First-principles data

## tetragonal As2SiSr in I-42d, tetragonal
DFT (r2SCAN) results
formation energy: -0.8 eV per atom

## TaNbAsP in Imm2
RPA@r2SCAN results
formation energy: -0.9 eV per atom

## tetragonal Mo2N3Zr in P4/mmm, tetragonal
DFT (r2SCAN) results
formation energy: -0.7 eV per atom

## cubic AuCs2F6Pb in Fm-3m, cubic
SevenNet-l3i5 (machine-learned potential) results
formation energy: -2.1 eV per atom

## monoclinic H2Rb2S in C2/c, monoclinic
r2SCAN+D3(BJ) results
remark: doubtful: it includes the strain energy of another functional's geometry
formation energy: -0.8 eV per atom

## cubic CrMo3 in Pm-3n, cubic
hybrid DFT (HSE06) results
remark: doubtful: it includes the strain energy of another functional's geometry
formation energy: 0.4 eV per atom

## rhombohedral In2LiNbO6 in R3, rhombohedral
SevenNet-0+D3(BJ) (machine-learned potential) results
formation energy: -2.0 eV per atom

## monoclinic As6BeGe3Zn2 in C2, monoclinic
DFT-PBEsol results
formation energy: -0.1 eV per atom

## cubic AgMg2Ni in Fm-3m, cubic
MACE-MPA-0 (machine-learned potential) results
formation energy: -0.2 eV per atom

## Na2CdGeSe4 in I-42m
DFT-PBEsol results
formation energy: -0.7 eV per atom

## Hf3ZrC4 in Pm-3m
DFT (r2SCAN) results
formation energy: -1.1 eV per atom

## monoclinic Nb2O6Pb in C2/m, monoclinic
hybrid DFT (HSE06) results
formation energy: -2.4 eV per atom

## hexagonal AgKSe in P63/mmc, hexagonal
DFT (r2SCAN) results
formation energy: -0.8 eV per atom

## La2AgIn3 in Cm
DFT-PBEsol results
formation energy: -0.5 eV per atom

## cubic CoPSe in P213, cubic
vdW-DF2 results
formation energy: -0.3 eV per atom

## tetragonal HfIr in P4/mmm, tetragonal
PBEsol+SOC results
formation energy: -0.9 eV per atom
experiment: HfIr (phase not stated): formation enthalpy -196.1 kJ/mol (crystal structure not reported)